RPBE predicts that O interstitial at the asymmetric Σ75 (3 -4 0)/(2 -11 10) grain boundary in bcc Mo (52.2°) (site at rank 73 of 142 in descending stability according to a machine-learned interatomic potential, solute atoms per area 0.67 nm⁻²) (remark: not checked against measurements) has a segregation energy vs. lowest-energy bulk site in Mo (E_seg < 0: bound) of -1.38 eV.